Crystal & Space group & Method & Volume [Å³/atom] \\
\hline
InFeRuTa & F-43m & r2SCAN & 15.0 \\
Zr2GeSbTe2 & P-4m2 & rev-vdW-DF2 & 23.3 \\